Computed values

[SevenNet-0 (machine-learned potential)] Li2TeF6 (space group No. 163): bulk modulus = 35 GPa
[MACE-MPA-0 (machine-learned potential)] Ti5Si (space group No. 65): bulk modulus = 124 GPa